First-principles data

Ba2RhGa3 (space group P63/mmc)
functional: r²SCAN
interband ε2 (3 eV): 13
interband ε2 (5 eV): 5.2

Nb2Au2Al (space group Cmmm)
functional: r²SCAN
interband ε2 (3 eV): 17
interband ε2 (5 eV): 9.6

Y2Pd3AgGa4 (space group P-4m2, no. 115)
functional: r²SCAN
interband ε2 (3 eV): 6.0
interband ε2 (5 eV): 6.2

BaPd4Ge4 (space group I4/m)
functional: r²SCAN
interband ε2 (0.5 eV): 27
interband ε2 (0.75 eV): 33
interband ε2 (1 eV): 36
interband ε2 (1.25 eV): 38
interband ε2 (1.5 eV): 37
interband ε2 (2 eV): 22

Ca2La3Pt2 (space group C2/m, no. 12)
functional: r²SCAN
interband ε2 (0.5 eV): 68
interband ε2 (0.75 eV): 47
interband ε2 (1 eV): 37
interband ε2 (1.25 eV): 29
interband ε2 (1.5 eV): 23
interband ε2 (2 eV): 12

Y2CoGa (space group Amm2, no. 38)
functional: r²SCAN
interband ε2 (3 eV): 7.7
interband ε2 (5 eV): 6.3

Sc2Ni2Rh4B (space group I4/mmm, no. 139)
functional: r²SCAN
interband ε2 (3 eV): 21
interband ε2 (5 eV): 9.8

Y3AgN (space group Imma, no. 74)
functional: r²SCAN
interband ε2 (3 eV): 9.6
interband ε2 (5 eV): 5.5

TmAu3 (space group Pmmn, no. 59)
functional: r²SCAN
interband ε2 (0.5 eV): 66
interband ε2 (0.75 eV): 68
interband ε2 (1 eV): 34
interband ε2 (1.25 eV): 24
interband ε2 (1.5 eV): 18
interband ε2 (2 eV): 15

YPd2Bi (space group Fm-3m)
functional: r²SCAN
interband ε2 (3 eV): 7.4
interband ε2 (5 eV): 11

ScFe5 (space group F-43m)
functional: r²SCAN
interband ε2 (0.5 eV): 41
interband ε2 (0.75 eV): 58
interband ε2 (1 eV): 47
interband ε2 (1.25 eV): 32
interband ε2 (1.5 eV): 33
interband ε2 (2 eV): 28

YZn2Al (space group Cmcm, no. 63)
functional: r²SCAN
interband ε2 (3 eV): 14
interband ε2 (5 eV): 7.6

NbBi2 (space group I4/mcm, no. 140)
functional: r2SCAN+rVV10
interband ε2 (0.5 eV): 69
interband ε2 (0.75 eV): 42
interband ε2 (1 eV): 40
interband ε2 (1.25 eV): 34
interband ε2 (1.5 eV): 27
interband ε2 (2 eV): 24

TiRuPt (space group Cm, no. 8)
functional: r²SCAN
interband ε2 (3 eV): 31
interband ε2 (5 eV): 9.0

Sr2MgPd4Bi3 (space group P-4m2, no. 115)
functional: r2SCAN+rVV10
interband ε2 (0.5 eV): 68
interband ε2 (0.75 eV): 35
interband ε2 (1 eV): 21
interband ε2 (1.25 eV): 21
interband ε2 (1.5 eV): 17
interband ε2 (2 eV): 10

SrCa2Al9 (space group R-3m, no. 166)
functional: r²SCAN
interband ε2 (0.5 eV): 119
interband ε2 (0.75 eV): 91
interband ε2 (1 eV): 49
interband ε2 (1.25 eV): 42
interband ε2 (1.5 eV): 31
interband ε2 (2 eV): 24